Simulation summary

SrCuSF [P4/nmm], V on Cu's site, in the growth that favours it most by r²SCAN with HSE06 band edges (remark: further charges may be stable) -> formation energy (charge +2, Fermi level at VBM) 0.70 eV
triclinic CaMoO3 [No. 2] by r²SCAN+U shifted to the HSE06 gap -> n(589 nm) 2.41
PrVGe3 [P63/mmc] by r²SCAN -> paramagnetic Curie temperature θ_p with 4f moments omitted -370 K, smallest spin wave velocity 110 km/s
tetragonal CrGaNi14 [No. 123] by r²SCAN + spin-orbit coupling -> magnetocrystalline anisotropy constant 0.047 MJ/m³, anisotropy energy E_ani 0.0039 meV per magnetic atom
triclinic AgAuBr6Rb [No. 1], 197Au nuclear gamma resonance (NGR) spectrum by r²SCAN+rVV10 -> ΔE_Q(Au) -0.33 mm/s, EFG V_zz (Au) -2.90 ×10²¹ V/m², asymmetry parameter of the electric field gradient at Au 0.60
tetragonal AuPt9Sc2 [No. 123] by r²SCAN -> Au quadrupolar coupling constant C_Q (absolute value) 44.8 MHz, highest NQR transition frequency for Au 22.4 MHz
Ge3O12Sr3Y2 garnet, calculated at 300 K by r²SCAN -> phonon frequency below which 50% of the heat is carried for a grain size of 100 nm 73 1/cm, phonon frequency below which 90% of the heat is carried for a grain size of 100 nm 176 1/cm
monoclinic AgAuCu [No. 11] by r²SCAN -> asymmetry parameter of the electric field gradient at Ag 0.07